InGaZnO$_4$ in the amorphous phase, Zn atom (bonded to 4 O at 1.90 to 2.07 Å), defect-free quenched configuration #2 by HSE06 on r2SCAN geometries (remark: such values missed their lab check; a learned potential made the glass) => ⁶⁷Zn C_Q -18.1 MHz
amorphous multicomponent oxide with In, Ga and Zn cations in a mole ratio of 5:1:3, Zn atom (bonded to 4 O; 3.76 Å from the defect) at an O vacancy (charge +2; the missing O was bonded to 3 In and 1 Ga; nearest metals In at 2.3 Å, In at 2.3 Å, Ga at 2.5 Å, In at 2.6 Å and In at 3.4 Å) by r2SCAN (remark: such values missed their lab check; a learned potential made the glass) => ⁶⁷Zn C_Q -25.7 MHz, electric field gradient asymmetry parameter 0.72
a-InZnO (In:Zn = 1:3), Zn atom (bonded to 4 O; 3.21 Å from the defect) at interstitial H (charge -1; as H on metal; nearest metals Zn at 1.6 Å, Zn at 1.9 Å, In at 2.9 Å, Zn at 3.0 Å and Zn at 3.0 Å) by LAK on r2SCAN geometries (remark: such values missed their lab check; a learned potential made the glass; usually not the lowest form at this charge) => ⁶⁷Zn C_Q 20.6 MHz
a-InZnO (In:Zn = 5:1), Zn atom (neighbours O at 1.96, 2.02 and 2.08 Å; H at 1.68 Å; nearest metal Zn at 2.79 Å; 1.68 Å from the defect) at an O vacancy holding one H (charge +1; as H on metal; the missing O was bonded to 4 In and 1 Zn; nearest metals Zn at 1.9 Å, In at 2.4 Å, In at 2.6 Å, In at 2.8 Å and In at 2.8 Å) by r2SCAN (remark: such values missed their lab check; a learned potential made the glass) => ⁶⁷Zn C_Q 20.6 MHz, electric field gradient asymmetry parameter 0.51
amorphous multicomponent oxide with In, Ga and Zn cations in a mole ratio of 4:2:3, Zn atom (bonded to 4 O; to 5 O without the defect; 2.26 Å from the defect) at an O vacancy holding one H (charge +1; as H on metal; the missing O was bonded to 3 In and 1 Zn; nearest metals In at 2.1 Å, In at 2.3 Å, Zn at 2.3 Å, In at 2.4 Å and Zn at 3.2 Å) by HSE06 on r2SCAN geometries (remark: such values missed their lab check; a learned potential made the glass) => ⁶⁷Zn C_Q -25.1 MHz
amorphous multicomponent oxide with In, Ga and Zn cations in a mole ratio of 1:3:6, Zn atom (bonded to 4 O at 1.89 to 2.21 Å), defect-free quenched configuration #3 by r2SCAN with semicore states (remark: such values missed their lab check; a learned potential made the glass) => ⁶⁷Zn C_Q 34.5 MHz
amorphous In-Ga-Zn oxide (In:Ga:Zn = 3:1:1), Zn atom (bonded to 5 O at 1.91 to 2.37 Å), defect-free, quenched sample 3 by LAK on r2SCAN geometries (remark: such values missed their lab check; a learned potential made the glass) => ⁶⁷Zn C_Q 44.5 MHz
a-InZnO (In:Zn = 1:1), Zn atom (bonded to 4 O; 3.00 Å from the defect) at an O vacancy (charge 0; the missing O was bonded to 3 In; nearest metals In at 1.8 Å, In at 1.9 Å, In at 2.7 Å, Zn at 3.0 Å and Zn at 3.3 Å) by HSE06 on r2SCAN geometries (remark: such values missed their lab check; a learned potential made the glass) => ⁶⁷Zn C_Q 24.1 MHz
amorphous multicomponent oxide with In, Ga and Zn cations in a mole ratio of 1:1:2, Zn atom (bonded to 3 O and 1 H; to 4 O without the defect; 1.72 Å from the defect) at an O vacancy holding one H (charge +1; as H on metal; the missing O was bonded to 1 In, 1 Ga and 2 Zn; nearest metals Zn at 1.9 Å, Zn at 1.9 Å, In at 2.3 Å, Ga at 2.9 Å and Ga at 3.6 Å) by LAK on r2SCAN geometries (remark: such values missed their lab check; a learned potential made the glass) => ⁶⁷Zn C_Q -9.3 MHz
a-GaZnO (Ga:Zn = 1:2), Zn atom (bonded to 3 O and 1 H; to 4 O without the defect; 1.87 Å from the defect) at an O vacancy holding two H (charge +2; as one H on metal and a hydroxyl; the missing O was bonded to 1 Ga and 3 Zn; nearest metals Ga at 1.9 Å, Zn at 1.9 Å, Zn at 2.1 Å, Zn at 2.8 Å and Zn at 3.3 Å) by HSE06 on r2SCAN geometries (remark: such values missed their lab check; a learned potential made the glass) => ⁶⁷Zn C_Q 42.1 MHz
amorphous In-Ga-Zn oxide (In:Ga:Zn = 1:1:4), Zn atom (bonded to 3 O at 1.87 to 2.00 Å), defect-free, quenched sample 1 by r2SCAN (remark: such values missed their lab check; a learned potential made the glass) => ⁶⁷Zn C_Q 46.8 MHz, electric field gradient asymmetry parameter 0.74
amorphous In-Ga-Zn oxide (In:Ga:Zn = 5:1:6), Zn atom (bonded to 4 O at 1.91 to 1.97 Å), defect-free, quenched sample 2 by LAK on r2SCAN geometries (remark: such values missed their lab check; a learned potential made the glass) => ⁶⁷Zn C_Q -16.8 MHz
amorphous multicomponent oxide with In, Ga and Zn cations in a mole ratio of 4:1:1, Zn atom (bonded to 4 O; 2.19 Å from the defect) at interstitial H (charge -1; as a hydroxyl; nearest metals Zn at 2.2 Å, In at 2.4 Å, In at 2.6 Å, Ga at 2.7 Å and Zn at 3.2 Å) by HSE06 on r2SCAN geometries (remark: such values missed their lab check; a learned potential made the glass; the structure isn't a minimum in HSE06; metals trap two of the electrons, and in HSE06 such forms are almost never as stable as charge +1; includes a lasting rearrangement of the glass) => ⁶⁷Zn C_Q 26.9 MHz
a-GaZnO (Ga:Zn = 1:5), Zn atom (bonded to 3 O; to 4 O without the defect; 2.79 Å from the defect) at an O vacancy holding two H (charge 0; as two H on metals; the missing O was bonded to 4 Zn; nearest metals Zn at 1.7 Å, Zn at 1.8 Å, Zn at 2.8 Å, Zn at 2.9 Å and Zn at 3.7 Å) by r2SCAN (remark: such values missed their lab check; a learned potential made the glass) => ⁶⁷Zn C_Q 56.4 MHz, electric field gradient asymmetry parameter 0.16
a-InZnO (In:Zn = 1:5), Zn atom (bonded to 4 O; 2.92 Å from the defect) at an O vacancy (charge +2; the missing O was bonded to 4 Zn; nearest metals Zn at 1.7 Å, Zn at 2.1 Å, Zn at 2.9 Å, Zn at 2.9 Å and Zn at 3.0 Å) by LAK on r2SCAN geometries (remark: such values missed their lab check; a learned potential made the glass) => ⁶⁷Zn C_Q 28.1 MHz
amorphous In-Ga-Zn oxide (In:Ga:Zn = 1:3:2), Zn atom (bonded to 4 O; 3.51 Å from the defect) at an O vacancy holding one H (charge +1; as H on metal; the missing O was bonded to 3 Ga; nearest metals Ga at 1.7 Å, Ga at 2.0 Å, Ga at 2.2 Å, Ga at 3.5 Å and Ga at 3.5 Å) by LAK on r2SCAN geometries (remark: such values missed their lab check; a learned potential made the glass) => ⁶⁷Zn C_Q 25.5 MHz
a-InZnO (In:Zn = 1:2), Zn atom (bonded to 5 O at 2.01 to 2.33 Å), defect-free quenched configuration #1 by r2SCAN (remark: such values missed their lab check; a learned potential made the glass) => ⁶⁷Zn C_Q -15.5 MHz, electric field gradient asymmetry parameter 0.59
amorphous multicomponent oxide with In, Ga and Zn cations in a mole ratio of 2:1:2, Zn atom (bonded to 4 O; 3.28 Å from the defect) at interstitial H (charge -1; as a hydroxyl; nearest metals Zn at 2.6 Å, In at 2.7 Å, In at 2.7 Å, In at 2.8 Å and Zn at 3.0 Å) by HSE06 on r2SCAN geometries (remark: such values missed their lab check; a learned potential made the glass; metals trap two of the electrons, and in HSE06 such forms are almost never as stable as charge +1; includes a lasting rearrangement of the glass) => ⁶⁷Zn C_Q 31.9 MHz
amorphous multicomponent oxide with In, Ga and Zn cations in a mole ratio of 2:1:1, Zn atom (bonded to 4 O; 3.56 Å from the defect) at an O vacancy (charge +2; the missing O was bonded to 2 In and 2 Ga; nearest metals In at 2.2 Å, In at 2.5 Å, Ga at 2.5 Å, Ga at 2.6 Å and In at 3.0 Å) by r2SCAN (remark: such values missed their lab check; a learned potential made the glass; includes a lasting rearrangement of the glass) => ⁶⁷Zn C_Q 14.3 MHz, electric field gradient asymmetry parameter 0.16
amorphous multicomponent oxide with In, Ga and Zn cations in a mole ratio of 3:1:2, Zn atom (bonded to 4 O at 1.91 to 2.07 Å), defect-free quenched configuration #2 by HSE06 on r2SCAN geometries (remark: such values missed their lab check; a learned potential made the glass) => ⁶⁷Zn C_Q -27.7 MHz
amorphous In-Ga-Zn oxide (In:Ga:Zn = 1:2:1), Zn atom (bonded to 5 O at 1.96 to 2.19 Å), defect-free, quenched sample 2 by LAK on r2SCAN geometries (remark: such values missed their lab check; a learned potential made the glass) => ⁶⁷Zn C_Q -23.2 MHz